optB88-vdW//rev-vdW-DF2 run on Rh(CH2CHCH2)(CO)2* + O* → Rh(CO)2* + CH2CH(CH2)O* on Rh(100) (remark: the same calculation in rev-vdW-DF2 missed its lab check; the saddle is only one stage's, and another may be higher; a much lower path may exist; DFT didn't follow the whole path) finished: activation energy relative to the separately adsorbed reactants = 1.20 eV